According to MACE-MPA-0 (machine-learned potential), TaNbS4 in P2/m, No. 10 (remark: doubtful: it includes the strain energy of another functional's geometry) has an energy of mixing from TaS2 and NbS2 in the R-3m structure of -6.475 meV/atom.